Calculated properties

Q: What does r2SCAN give for the (001) surface plane of monoclinic AgAs2 [P2_1/c, monoclinic] (15.4 Å thin film)?
A: The ionization potential is 4.92 eV.

Task: estimate the HSE06 result for the (010) surface of monoclinic Cu2SiS3 [Cc] (16.6 Å film).
Answer: ionization potential 6.06 eV

Q: What does rev-vdW-DF2 give for a nanosheet of monoclinic Sn2S3Se [Cm, monoclinic] (1L nanosheet) (remark: doubtful)?
A: The ionization potential is 6.59 eV.

Q: What does LDA give for a nanosheet of Sb2SeTe2?
A: The ionization potential is 5.38 eV.

Task: estimate the r2SCAN result for the (11-20) surface plane of hexagonal BiK2Rb [P-6m2, hexagonal] (12.4 Å thin film).
Answer: ionization potential 2.56 eV

Task: estimate the PBEsol result for Si substituting for C in a sheet of LiCN4H2O (1 in 4) (remark: doubtful: the cell isn't fully relaxed).
Answer: ionization potential 5.31 eV

Task: estimate the r2SCAN result for a slab model of the (010) surface of AlGaN2 (thickness of about 8 Å, with substitution of the outermost Ga by B).
Answer: ionization potential 5.24 eV

Task: estimate the r2SCAN result for the (311) surface of diamond cubic Si [Fd-3m] (6.6 Å film, hydrogen-capped).
Answer: ionization potential 5.39 eV

Q: What does r²SCAN+rVV10 give for a nanosheet of γ′-gallium monoselenide [R-3m, rhombohedral] (1L nanosheet)?
A: The ionization potential is 6.04 eV.
In experiments on GaSe (phase not stated), the ionisation energy is 5.4 eV.

Q: What does r2SCAN give for the (100) surface plane of orthorhombic Hg4PbSe5 [Imm2, orthorhombic] (4.4 Å thin film)?
A: The ionization potential is 5.82 eV.

Task: estimate the HSE12s result for the (100) surface plane of tetragonal TaCs3O4 [I-42m, tetragonal] (12.2 Å thin film).
Answer: ionization potential 5.55 eV

Task: estimate the HISS+SOC result for the (11-20) surface plane of rhombohedral GaCdSbSe [R3m, rhombohedral] (10.8 Å thin film).
Answer: ionization potential 5.51 eV

Task: estimate the rVV10 result for a nanosheet of orthorhombic germanous oxide (GeO) [Pmn2_1, orthorhombic] (1L nanosheet).
Answer: ionization potential 5.87 eV

Q: What does HSE06 give for the (100) surface plane of tetragonal Ga5P4As [I-4m2, tetragonal] (3.9 Å thin film)?
A: The ionization potential is 5.88 eV.

Task: estimate the PBEsol+D3 result for the (010) surface of HgSnS [P21/m] (11.9 Å film).
Answer: ionization potential 4.24 eV

Q: What does r²SCAN+D3(BJ)-ATM give for the (100) surface of Ga2AlSb3 [Cmc21] (6.5 Å film)?
A: The ionization potential is 5.22 eV.

Q: What does HSE06 give for the (110) surface of NaCuC2 [P4/mmm] (10.5 Å film)?
A: The ionization potential is 6.02 eV.

Q: What does HSE06 give for the (110) surface plane of post-perovskite magnesium metagermanate [Cmcm, orthorhombic] (5.4 Å thin film)?
A: The ionization potential is 7.06 eV.

Q: What does mBEEF give for a nanosheet of Pb2CaBr6?
A: The ionization potential is 7.56 eV.

Task: estimate the MVS result for the (100) surface plane of orthorhombic BiSrLi [Pnma, orthorhombic] (8.1 Å thin film).
Answer: ionization potential 4.11 eV

Q: What does PBEsol give for the (10-10) surface plane of trigonal NiSn2F6 [P-3, trigonal] (15.2 Å thin film)?
A: The ionization potential is 5.53 eV.

Q: What does PBEsol give for a nanosheet of PdPt3Se8?
A: The ionization potential is 5.67 eV.

Task: estimate the r²SCAN+D3(BJ)-ATM result for the (11-20) surface plane of trigonal Ga4NP2Sb [P3m1, trigonal] (5.7 Å thin film).
Answer: ionization potential 5.22 eV

Q: What does MS0 give for an indium dopant on a tungsten site in a sheet of MoWSSe3 (sublattice concentration 1/6) (remark: doubtful)?
A: The ionization potential is 5.46 eV.